Calculations on ZnNi₂ (space group C2/m) with r2SCAN yield a shear modulus of 74.8 GPa, a Young's modulus of 198 GPa, a Poisson ratio of 0.32, a density of 9.04 g/cm³, a hydrostatic bulk modulus of 184 GPa and a universal anisotropy index of 2.1.

Calculations on PtCoY₂Si₄ (space group Amm2) with r2SCAN yield a shear modulus of 56.1 GPa, a Young's modulus of 148 GPa, a Poisson ratio of 0.32, a density of 6.63 g/cm³, a hydrostatic bulk modulus of 133 GPa and a universal anisotropy index of 0.40.

Calculations on Ni4InSe8 (space group F-43m) with r2SCAN yield a shear modulus of 23.8 GPa, a Young's modulus of 63.0 GPa, a Poisson ratio of 0.33, a density of 5.88 g/cm³, a hydrostatic bulk modulus of 60.5 GPa and a universal anisotropy index of 0.97.

With r²SCAN+rVV10, we obtain for Cr₂PdTe₄ (space group Fd3̄m) a shear modulus of 13.0 GPa, a Young's modulus of 36.6 GPa, a Poisson ratio of 0.41, a density of 6.76 g/cm³, a hydrostatic bulk modulus of 68.2 GPa and a universal anisotropy index of 1.1.

Calculations on Na2S·5H2O (space group Cmcm) with r²SCAN+rVV10 yield a shear modulus of 12.4 GPa, a Young's modulus of 33.0 GPa, a Poisson ratio of 0.33, a density of 1.66 g/cm³, a hydrostatic bulk modulus of 31.3 GPa and a universal anisotropy index of 0.88. As measured, it has a density of 1.58 g/cm³.

With r2SCAN, we obtain for Pt₂RhTi₅ (space group P4̄m2) a shear modulus of 81.0 GPa, a Young's modulus of 213 GPa, a Poisson ratio of 0.31, a density of 9.88 g/cm³, a hydrostatic bulk modulus of 189 GPa and a universal anisotropy index of 0.24.

With r2SCAN, we obtain for Zn₂Sr₂Ba (space group P4/mbm) a shear modulus of 10.8 GPa, a Young's modulus of 27.6 GPa, a Poisson ratio of 0.27, a density of 4.03 g/cm³, a hydrostatic bulk modulus of 20.2 GPa and a universal anisotropy index of 0.39.

With r2SCAN, we obtain for Al₃Ta₄Ti₂C₃ (space group C2/c) a shear modulus of 135 GPa, a Young's modulus of 327 GPa, a Poisson ratio of 0.21, a density of 9.20 g/cm³, a hydrostatic bulk modulus of 186 GPa and a universal anisotropy index of 0.06.